Simulation summary

Crystal; Space group; Theory; Result
TiCuGaAl; Pmmm; r²SCAN; "main component Vzz of the EFG tensor at Ti 0.55 ×10²¹ V/m²; asymmetry parameter of the electric field gradient at Ti 0.03; magnitude of the Ti quadrupole coupling constant 3.29 MHz; highest-frequency Ti NQR line 0.704 MHz; main component Vzz of the EFG tensor at Cu 3.25 ×10²¹ V/m²; asymmetry parameter of the electric field gradient at Cu 0.31"
Fr2VS2; Ibam; r²SCAN+rVV10; "main component Vzz of the EFG tensor at Fr -12.8 ×10²¹ V/m²; asymmetry parameter of the electric field gradient at Fr 0.21; main component Vzz of the EFG tensor at V 3.35 ×10²¹ V/m²; asymmetry parameter of the electric field gradient at V 0.17; magnitude of the V quadrupole coupling constant 4.21 MHz; highest-frequency V NQR line 0.899 MHz"
NiPt₂; P2₁/c, No. 14; r²SCAN; "main component Vzz of the EFG tensor at Ni 2.24 ×10²¹ V/m²; asymmetry parameter of the electric field gradient at Ni 0.68; magnitude of the Ni quadrupole coupling constant 8.76 MHz; highest-frequency Ni NQR line 4.70 MHz"
BaLaNi₂; Amm2, No. 38; r²SCAN; "main component Vzz of the EFG tensor at Ba 6.29 ×10²¹ V/m²; asymmetry parameter of the electric field gradient at Ba 0.87; magnitude of the Ba quadrupole coupling constant 35.9 MHz; highest-frequency Ba NQR line 20.1 MHz; main component Vzz of the EFG tensor at La 11.3 ×10²¹ V/m²; asymmetry parameter of the electric field gradient at La 0.42"
YCuSnTeSe₂; Cmcm, No. 63; r²SCAN+rVV10; "main component Vzz of the EFG tensor at Y 1.61 ×10²¹ V/m²; asymmetry parameter of the electric field gradient at Y 0.39; main component Vzz of the EFG tensor at Cu 2.34 ×10²¹ V/m²; asymmetry parameter of the electric field gradient at Cu 0.63; magnitude of the Cu quadrupole coupling constant 12.5 MHz; highest-frequency Cu NQR line 6.64 MHz"
Ca₂TiPt₃Ge₄; P4̄m2, No. 115; r²SCAN; "main component Vzz of the EFG tensor at Ca 1.05 ×10²¹ V/m²; asymmetry parameter of the electric field gradient at Ca 0.50; magnitude of the Ca quadrupole coupling constant 1.03 MHz; highest-frequency Ca NQR line 0.215 MHz; main component Vzz of the EFG tensor at Ti 0.78 ×10²¹ V/m²; asymmetry parameter of the electric field gradient at Ti 0.00"
BaZnGe; P6₃/mmc, No. 194; r²SCAN; "main component Vzz of the EFG tensor at Zn 10.6 ×10²¹ V/m²; asymmetry parameter of the electric field gradient at Zn 0.00; magnitude of the Zn quadrupole coupling constant 31.4 MHz; highest-frequency Zn NQR line 9.42 MHz; main component Vzz of the EFG tensor at Ge -3.13 ×10²¹ V/m²; asymmetry parameter of the electric field gradient at Ge 0.00"
Mg₁₄ZnCoO₁₆; Pmmm, No. 47; r²SCAN+U; "main component Vzz of the EFG tensor at Zn 0.41 ×10²¹ V/m²; asymmetry parameter of the electric field gradient at Zn 0.16; magnitude of the Zn quadrupole coupling constant 1.21 MHz; highest-frequency Zn NQR line 0.362 MHz; main component Vzz of the EFG tensor at Co 10.7 ×10²¹ V/m²; asymmetry parameter of the electric field gradient at Co 0.15"